Q: What does r²SCAN on HSE06 geometries give for the Pd_{Al} defect in α-Al2O3 [R-3c, #167] (charge state -2, total spin 1/2, approximate point group C1)?
A: The net spin magnetization summed over all Al sites is 0.00 electrons, the net spin magnetization summed over all O sites is 0.23 electrons and the net spin magnetization summed over all Pd sites is 0.77 electrons.

Q: What does PBEsol on HSE06 geometries give for a V_{Al}-Si_{Al} pair in 2H-AlN (charge state -1, total spin 1/2, approximate point group C1)?
A: The net spin magnetization summed over all Al sites is 0.03 electrons, the net spin magnetization summed over all N sites is 0.97 electrons and the net spin magnetization summed over all Si sites is 0.00 electrons.